r²SCAN+rVV10 gives monoclinic TaCuBaS4 [P2_1/m] a Bader volume averaged over Ba sites of 27.9 Å3, a Bader volume averaged over Cu sites of 13.3 Å3, a Bader volume averaged over Ta sites of 13.9 Å3 and a Bader volume averaged over S sites of 29.0 Å3.